Calculated properties

- low-density a-InGaZnO$_{4}$ (ρ = 5.53 g/cm³), O atom (bonded to 1 In, 1 Ga and 1 Zn; 2.73 Å from the defect) at an O vacancy (charge 0; the missing O was bonded to 1 Ga and 2 Zn; nearest metals Zn at 1.7 Å, Ga at 1.9 Å, Zn at 2.5 Å, Zn at 3.3 Å and Ga at 3.8 Å): r2SCAN meta-GGA (remark: such values missed their lab check; a learned potential made the glass; it may ionize in a larger cell) ¹⁷O C_Q 5.49 MHz, electric-field-gradient (EFG) asymmetry η 0.44
- a-InGaZnO (In:Ga:Zn = 2:1:1), O atom (bonded to 2 In, 1 Ga and 1 Zn at 1.85 to 2.65 Å), quenched structure 6, no defects: HSE06 on r2SCAN geometries (remark: such values missed their lab check; a learned potential made the glass) ¹⁷O C_Q 3.85 MHz